Within r2SCAN, NiSc4Te in P21/m is found to have an atomic volume of 21.0 Å3/atom.
Within r2SCAN, GeV5 in P42/mmc is found to have an atomic volume of 13.3 Å3/atom.